Computed values

CsNaPo [P4/nmm]; HSE06+BSE; optical transition energy (median): 3.782 eV
Ruddlesden-Popper K3Zn2F7; r²SCAN; optical transition energy (median): 15.91 eV